First-principles data

## F2O6P2Sn (space group P-3, #147), freestanding sheet, 2 monolayers
HSE06+D3 results
ionization potential: 9.93 eV

## Al4Cu2Ir2Ru(100) surface (space group I-4m2, #119), 4.0 Å thick
r2SCAN results
ionization potential: 4.42 eV

## AgIn2NaTe4(100) surface (space group I-42m, #121), 6.4 Å thick
PBEsol results
ionization potential: 4.53 eV

## Nb2Te3(010) surface (space group P21/m, #11), 5.4 Å thick
HSE12s results
remark: doubtful: this k-mesh is coarse for a metal
ionization potential: 5.02 eV